[DFT-HSE06] Mg₃IrCu₂ (P-3m1, #164), (10-10) surface, 11.4 Å film: calculated energy band gap = 0.00 eV
[HSEsol] Ir₃Ni (Pmmm, #47), (1 1 0) surface, 4.4 Å film: calculated energy band gap = 0.00 eV
[DFT-HSE06] CaZnSbH (R3m, #160), (11-20) surface, 8.6 Å film: calculated energy band gap = 1.86 eV
[DFT (LDA)] MgSc2SnO6 (P-3m1), (10-10) surface, 11.6 Å film: calculated energy band gap = 1.31 eV
[DFT-HSE06] ordered InP₀.₅As₀.₂₅Sb₀.₂₅ (P3m1, #156), (11-20) surface, 4.3 Å film: calculated energy band gap = 2.42 eV
[HSEsol] CaPdAuGa₂, thin (100)-oriented layer, about 8 Å thick (on the ordered crystal's own axes), with Cu for the outermost Au: calculated energy band gap = 0.00 eV
[DFT-HSE06] ordered PbS₀.₂₅Se₀.₂₅Te₀.₅ (C2/m, #12), (0 1 0) surface, 11.0 Å film: calculated energy band gap = 0.67 eV
[HSEsol] RuP₃ (P-1, #2): calculated energy band gap = 1.90 eV
[evGW@r²SCAN] ordered GeSe₀.₂₅Te₀.₅S₀.₂₅ (Cm, #8) (remark: doubtful): calculated energy band gap = 0.22 eV
[HSEsol] MgMnP (P4/nmm, #129), (1 0 0) surface, 7.4 Å film: calculated energy band gap = 0.00 eV
[DFT-HSE06] In₂Se, thin (001)-oriented layer, about 9 Å thick: calculated energy band gap = 0.00 eV
[HSE12s] Al₃BNAs₂P (Cm, #8): calculated energy band gap = 0.37 eV
[PBE0] TiSiO₄ (Pmmm, #47): calculated energy band gap = 3.60 eV
[SCAN+rVV10] YHOS (P2₁/m, #11), (0 1 0) surface, 5.8 Å film: calculated energy band gap = 3.01 eV
[r²SCAN+rVV10] Mg₂ZrO₄ (C2/m, #12), (0 1 0) surface, 6.6 Å film: calculated energy band gap = 3.59 eV
[DFT-HSE06] Pt₂B, thin (10-11)-oriented layer, about 10 Å thick, with Pd for the outermost Pt: calculated energy band gap = 0.00 eV